r2SCAN+D3(BJ) gives C2I4O2Pt2 [C2/c] (-0.75% biaxial strain in the (001) plane) (remark: doubtful) a me* of 1.93 m0.
r2SCAN+D3(BJ) predicts that Zr2TiS3Se3 [R3] has a me* of 0.66 m0.
GGA-PBEsol gives wurtzite MgSe [#186] (-0.75% uniaxial strain parallel to [11-20]) a me* of 0.19 m0.
LDA predicts that InB2N3 [P63/m] (at 1 GPa) has a me* of 0.27 m0.
HSE06 predicts that AgCdAsS4 [#82] has a me* of 0.31 m0.
GFN1-xTB (tight binding) gives B7NP6 [I-4m2] (-1.5% biaxial strain in the (001) plane) a me* of 0.75 m0.
revTPSS gives Pb4CdS4Te [#87] a me* of 0.23 m0.
MS0 gives CsLiHgTe2 [I-4m2] a me* of 0.15 m0.